When LaTlS$_{2}$ (No. 74) is calculated with r²SCAN, the volume is 28 Å³ per atom.